Simulation summary

We ran r2SCAN meta-GGA on Sc7Si3 (I4/mcm, No. 140) and found that its ρ is 3.14 g/cc, its E_compound − E_competing phases is 54 meV per atom, its atomization energy per atom is 4.81 eV atom⁻¹ and its Fermi-level density of states is 0.47 per eV per atom.
We ran r2SCAN+rVV10 on V2AlAs3 (C2) and found that its largest atomic magnetic moment is 1.75 μB, its μ_0M_s is 0.00 T, its Fermi-level spin polarization magnitude is 0.00 % and its energy by which FM order is favored over the best competing order is -60 meV per magnetic atom.
We ran r2SCAN+rVV10 on AsBF6 (P1, No. 1) and found that its ρ is 3.00 g/cc, its E_compound − E_competing phases is 8 meV per atom and its atomization energy per atom is 4.48 eV atom⁻¹.
When KTl8YTe6 (I4/m) is calculated with HSE06 hybrid DFT, the computed lowest direct bandgap is 1.06 eV.
We ran r2SCAN meta-GGA on a (110) slab of tetragonal copper manganese arsenide and found that its specific surface energy is 0.72 J m-2.
When a (10-2) slab of NiPd3Si4 (P2_1/m, No. 11) (NM calculation) is calculated with r2SCAN meta-GGA, the specific surface energy is 1.48 J m-2.
When cadmium polonide (CdPo) (P6_3mc, No. 186) is calculated with GGA-PBEsol, the formation energy from the elements is -0.18 eV atom⁻¹.
We ran r2SCAN+rVV10 on NiRh2Sb3 (P21/m) and found that its magnetic moment per atom is 0.00 μB/atom.
When La2NPSe4 (P2_1, No. 4) is calculated with r2SCAN+rVV10, the V/N is 24.1 Å³ per atom.
When CrF5OTc (Pc, No. 7) is calculated with r2SCAN+U, the ρ is 4.39 g/cc.
We ran r2SCAN meta-GGA on Ca4O5Sn (P-3m1, No. 164) and found that its magnetic moment per atom is 0.00 μB/atom.
We ran r2SCAN meta-GGA on LaNbO3 (Pnma, No. 62) and found that its bulk modulus K is 180 GPa.